First-principles data

Compound  Method  Grafting energy (ΔE_graft) [eV per site]  Ionization energy I [eV]  χ [eV]
H/I-terminated Si(111) (H:I = 2:1, ε = +0.8%)  Ours   (LDA)  -0.278  5.07  4.65